Calculated properties

- ordered Al0.5Ga0.5SF (Pm): AFQMC cohesive energy 4.307 eV/atom
- ZrTi2In5(100) slab (I4/mmm), thickness t = 8.5 Å: DFT-HSE06 density of states within about 0.2 eV of the Fermi level 0.546 states/eV per atom
- LuBiO3(100) slab (Pnma), thickness t = 6.1 Å: DFT-HSE06 theoretical smallest direct gap 3.716 eV
- Hf2MoO6 (P-1): DFT-r2SCAN largest spin moment on one atom 1.743 μB
- potassium calcium bromide (KCaBr3) (R-3), (0001) surface plane, thickness t = 14.3 Å: DFT-PBEsol theoretical smallest direct gap 4.455 eV
- Ta2NbCN2 (P3m1): DFT-r2SCAN lattice constant a 2.976 Å, lattice constant c 8.616 Å
- neptunium diarsenide (NpAs2) (P4/nmm), neutral vacant Np site, 24 atoms/cell: PBEsol+SOC (remark: doubtful) net spin moment of the cell 14.9 μB
- ordered CdS0.8Se0.2(100) slab (I-4), thickness t = 13.9 Å: DFT-HSE06 theoretical band gap 1.74 eV
- RaGa2SiSe6 (P1), neutral vacant Se site (site 3 of 6), pure-element reservoirs, 30-atom supercell: OFR2 (remark: doubtful: it includes the strain energy of another functional's geometry) defect formation energy 2.02 eV
- BiInSb2Te6 (P1), neutral vacant Sb site (site 2 of 2), pure-element reservoirs, 30-atom supercell: PET-OMat-S+D3(BJ) (machine-learned potential) defect formation energy 1.52 eV
- orthorhombic CaTiO3 (Pnma), (001) surface, 10.7 Å film: DFT (LDA) ionization potential 6.46 eV
- Co4CuAl5 (P4/mmm): r2SCAN+rVV10 (remark: doubtful: it includes the strain energy of another functional's geometry) energy of formation -0.48 eV per atom
- Zr2TiSiO8 (Pm): mBEEF energy of formation -3.22 eV per atom
- VRu2Zn (Fm-3m), neutral V vacancy, 32-atom cell: DFT-r2SCAN density of states within about 0.4 eV of the Fermi level 0.836 states/eV per atom
- W7Ag (Cmmm), (010) surface, 8.9 Å film: DFT-r2SCAN surface energy 3.06 J/m²
- Sr2As3P3 (Cm): DFT-r2SCAN density of states within about 0.4 eV of the Fermi level 0.054 states/eV per atom, energy of mixing from SrP3 and SrAs3 in the C2/m structure 35.39 meV/atom
- RbMnI3 (P-1): DFT-PBEsol lattice constant a 7.423 Å, lattice constant b 7.799 Å, lattice constant c 8.374 Å
- Ge3GaSi32 (Fmm2): GFN1-xTB (tight binding) theoretical gap between filled and empty levels 0.000 eV
- MgNiZn11 (P-1), neutral O interstitial defect, 26 atoms/cell: DFT-PBEsol density of states within about 0.4 eV of the Fermi level 0.284 states/eV per atom
- Y3Cu2(110) slab (Cmmm), thickness t = 12.7 Å: DFT (LDA) work function 3.36 eV
- Y4CoPd(010) slab (C2/c), thickness t = 13.1 Å: MACE-MPA-0 (machine-learned potential) surface energy 0.62 J/m²
- Ca3Ag2Zn2P4 (P-3m1), Y substituting for Ca (next to 3 Ag, 6 P and 3 Zn), 1 in 9: DFT-r2SCAN lattice constant a 4.222 Å, lattice constant c 14.33 Å, mean distance from the doped site to its 12 nearest neighbours 3.122 Å, change in volume per atom -0.763 %
- WPt6In (P4/mmm), neutral W vacancy, 32-atom cell: DFT-r2SCAN density of states within about 0.4 eV of the Fermi level 0.511 states/eV per atom
- CsSnSb (C2/m), neutral vacant Cs site, pure-element reservoirs, 36-atom supercell: DFT-HSE06 (remark: doubtful: it includes the strain energy of another functional's geometry) defect formation energy 1.51 eV
- Fr2NaFeCl6 (Fm-3m), (110) surface, 11.0 Å film: DFT-HSE06 theoretical band gap 2.66 eV
- Li2NiIn (F-43m), substitutional Ag on the Li site (next to 4 Li and 4 Ni), site fraction 1/16: DFT-PBEsol substitution energy 0.01 eV
- BaMoF6 (R-3m), (11-20) surface, 3.7 Å film: DFT-r2SCAN largest spin moment on one atom 1.255 μB
- SrLa3Zn2 (P4/mmm), (101) surface, 10.9 Å film: DFT-HSE06 density of states within about 0.2 eV of the Fermi level 0.948 states/eV per atom
- MgTiAu4(110) slab (P4/mmm), thickness t = 9.6 Å: SevenNet-l3i5 (machine-learned potential) surface energy 0.62 J/m²
- BaRhPdSb2(100) slab (P4/nmm), thickness t = 9.4 Å: DFT-r2SCAN surface energy 0.75 J/m²
- TaNb2Mo5 (I4/mmm), neutral antisite Mo on the Nb sublattice, pure-element reservoirs, 32-atom supercell: PET-MAD-S 1.6 (machine-learned potential) defect formation energy 0.17 eV
- Co5Al6 (Immm): DFT-PBEsol energy of formation -0.56 eV per atom